First-principles data

When LiLaMo6Se6S2 (P1, triclinic) is calculated with DD-RSH-CAM with spin-orbit coupling, the calculated band gap is 1.31 eV. When LiTa4Os5 (C2/m, monoclinic) is calculated with DFT (r2SCAN), the volume is 15.3 Å³/atom. We ran DFT (r2SCAN) on ReCoP (Pnma, orthorhombic) and found that its largest atomic moment is 0.82 μB, its magnetisation is 0.32 T, its size of the spin polarisation at Fermi level is 9 % and its lead of parallel spins over the best other order is 16 meV per magnetic atom. We ran r2SCAN+rVV10 on TlYCl6 (P21/c) and found that its formation energy is -1.78 eV/atom.